DFT results

crystal & case & theory & remark & result \\
\hline
amorphous InGaZnO_x (In/Ga/Zn molar ratio 2/3/1) & O atom (neighbours Ga at 1.91 Å (which has 4 O), Zn at 2.08 Å (4 O), In at 2.25 Å (5 O), In at 2.31 Å (5 O); 2.26 Å from the defect) at an O vacancy (charge +2; the missing O was bonded to 1 In and 2 Ga; nearest metals In at 2.2 Å, Ga at 2.2 Å, Ga at 2.3 Å, In at 3.4 Å and Zn at 3.4 Å), broadening of 1 eV, energy axis shifted so the ZnO peak matches experiment & LAK with a full core hole on r2SCAN geometries & not checked against measurements; a learned potential made the glass & O K-edge XAS peak cross-section (1st of 2 peaks) 0.97 Mb; oxygen K-edge photoabsorption cross section at peak 2 of 2 0.75 Mb \\
amorphous In-Zn oxide (In:Zn = 1:1) & O atom (of a hydroxyl; neighbours In at 2.13 Å (which has 6 O), In at 2.24 Å (6 O); H at 0.975 Å; 0.98 Å from the defect) at interstitial H (charge +1; as a hydroxyl; nearest metals In at 2.6 Å, In at 2.6 Å, In at 2.8 Å, Zn at 2.9 Å and Zn at 3.1 Å), 1 eV broadening, energy scale calibrated to ZnO's measured peak & LAK with a full core hole on r2SCAN geometries & not checked against measurements; a learned potential made the glass & σ$_{peak}$ of the O K-edge absorption (single peak) 1.24 Mb \\